mBJ run on β-BeH2O2, Au substitutional on Be, 1-in-8 replacement finished: cell spin magnetic moment = 1 Bohr magnetons, highest spin magnetic moment among all atomic sites = 0.540 Bohr magnetons
DFT (PBEsol) run on Pd5Cu7 in C2/m finished: E_f = -0.09 eV/atom
r2SCAN+rVV10 run on Hf6Fe5Ni in C2/m, Zn substitutional on Fe (site 2 of 3), 1-in-10 replacement finished: spin polarization near the Fermi level = 6.01 %, highest spin magnetic moment among all atomic sites = 1.286 Bohr magnetons
DFT (r2SCAN) run on (110) TiAuZn2 surface in F-43m, d_slab = 11.0 Å finished: workfunction = 4.50 eV
DFT (r2SCAN) run on Hf2Ni4ZnIn in P-3m1 finished: length of lattice vector a = 4.162 angstrom, c-axis lattice parameter = 7.939 angstrom, mass per unit volume = 10.76 g/cm³, average nearest-neighbor distance ⟨d_NN⟩ = 2.530 angstrom, shortest nearest-neighbor distance = 2.495 angstrom
DFT (r2SCAN) run on LaZnAsN in P63mc, (11-20) surface, 4.0 Å film finished: electronic DOS in a window of about ±0.2 eV centered on the Fermi energy = 0.931 states/eV per atom
DD-RSH-CAM run on Ba3SrNb2O9 in P-3m1 finished: computed largest spacing between adjacent energy levels near the Fermi level = 5.763 eV, computed energy of the lowest unoccupied state relative to the highest occupied state = 5.763 eV
PET-OMat-S (machine-learned potential) run on NbPd12Sn3 in P4/mmm, Ge substitutional on Sn (site 2 of 2), 1-in-6 replacement finished: substitution energy E_sub = 0.62 eV